aqueous species RuO4(OH)⁻, trig. bipyramidal, 2S + 1 = 1 / B3LYP-D4/C-PCM with 12 explicit outer waters (remark: a relaxation didn't converge) / mean bond length from Ru to oxo 1.698 Å / mean bond length from Ru to hydroxide 2.276 Å / mean number of hydrogen bonds donated to the outer waters 0.3 / mean number of hydrogen bonds accepted from the outer waters 4